FeSi-type RuSi (space group P213), elements: metals | r2SCANh | lowest formation energy of an A<sub>B</sub> + B<sub>A</sub> antisite defect pair: 3.04 eV
CsRbCd<sub>2</sub>Cl<sub>6</sub> (space group Pmn2<sub>1</sub>) | r2SCAN+rVV10 | formation energy per atom: -1.83 eV atom⁻¹
YZrRe2Os2 (space group C2/m), (001) surface | r2SCAN | surface energy σ: 2.27 J m-2
Cd2ZnSe3 (space group Imm2) | the study of doping limits (r2SCAN+rVV10, against HSE06's band edges) | n-type Fermi-level limit below E<sub>C</sub>: -0.62 eV | p-type Fermi-level pinning energy above the valence-band maximum: -0.30 eV | doping limit (lesser of n-type and p-type): -0.62 eV
TiV5W3Ag (space group P4/nmm) | r2SCAN | formation energy per atom: -0.04 eV atom⁻¹
La<sub>2</sub>SnO (space group P3<sub>1</sub>21), (01-12) surface plane | r2SCAN | surface energy σ: 0.77 J m-2
GaAs (space group P31m) | r2SCAN+rVV10 | calculated density: 5.20 g/cm³ | energy above the convex hull of competing phases: 61 meV/atom | cohesive energy: 3.43 eV atom⁻¹ [experimental value: GaAs (F-43m): cohesive energy = 3.37 eV per atom (298 K, from formation enthalpies); GaAs (cubic, F-43m): density = 5.32 g/cm³ (298 K)]
CrTi<sub>17</sub>O<sub>36</sub> (space group Cm) | r2SCAN+U | volume per atom: 11.4 Å^3/atom
Mg3RhW4O16 (space group P-1) | r2SCAN+U | magnetization M: 0.00 μB per atom
ZrBi<sub>2</sub> (space group Pnma) | r2SCAN | volume per atom: 27.0 Å^3/atom
Bi<sub>2</sub>TeO<sub>6</sub> (space group P4<sub>2</sub>/mnm) | r2SCAN | magnetization M: 0.00 μB per atom
Ba2MoO5 (space group Pnma) | r2SCAN | volume per atom: 15.3 Å^3/atom
Al<sub>23</sub>Ge<sub>6</sub>MoO<sub>48</sub> (space group Pm) | r2SCAN (remark: the magnetic order is undecided) | maximum on-site magnetic moment: 1.59 μB | J<sub>s</sub>: 0.04 T | lowest energy among non-FM spin configurations, referenced to FM: 0.0 meV per magnetic atom
Pb2Te3 (space group C2/c), (110) surface | r2SCAN+rVV10 (remark: perhaps lowered by a distortion) | surface energy σ: 0.38 J m-2
Sr<sub>3</sub>O<sub>2</sub>(OH)<sub>2</sub> (space group R-3m) | HSE06 | calculated VBM–CBM gap: 5.24 eV
PbB<sub>2</sub>O<sub>4</sub> (space group Pccn) | HSE06 | calculated direct gap E<sub>g</sub>^dir: 5.06 eV | bandgap calculated with spin–orbit coupling (SOC): 4.40 eV